Task: estimate the r²SCAN+rVV10 result for the reaction SiH3Me → SiH2Me* + H* (opening one of the surface's Si-Si bonds; SiH3Me = methylsilane) on Si(100)-2×1:Cl, with a single Cl on every dimer atom (A = 1.18 nm² per cell).
Answer: Si-Si separation at the saddle point (bond formed in the reaction) 2.59 Å, d$_{TS}$(H–Si) of the bond formed in the reaction 2.02 Å, Si–H separation at the saddle point for the bond that breaks 1.87 Å, Si-Si distance at the transition state, for a bond that the reaction breaks 2.93 Å and lower bound on the imaginary frequency along the reaction coordinate at the transition state 903 cm-1